Computed values

We ran PET-OMAD-S (machine-learned potential) on Ag3Ru4 (R-3m) and found that its enthalpy of formation is 0.27 eV per atom. When tetragonal intermetallic V4Pt5Pd (#123) is calculated with HSE06, the enthalpy of formation is -0.61 eV per atom. We ran PBEsol on monoclinic La4Y2Ge3Se3 (#12) and found that its enthalpy of formation is -1.43 eV per atom. When hexagonal intermetallic SrAuCu4 (#187) is calculated with PET-OMat-S (machine-learned potential), the enthalpy of formation is -0.19 eV per atom. We ran r²SCAN on monoclinic HfPdNi2Si4 (hafnium palladium nickel silicide) (#6) (remark: doubtful: it relaxed to a cell whose proportions differ from the given one's by over 8%) and found that its enthalpy of formation is -0.44 eV per atom. We ran WC on CsRbBi2O5 (P1) (remark: doubtful: it includes the strain energy of another functional's geometry) and found that its enthalpy of formation is -1.30 eV per atom. When YTiGe (I4/mmm) is calculated with PET-OMat-S (machine-learned potential), the enthalpy of formation is -0.69 eV per atom. We ran MACE-MPA-0 (machine-learned potential) on rhombohedral intermetallic WCr4Mo2 (#166) and found that its enthalpy of formation is 0.08 eV per atom.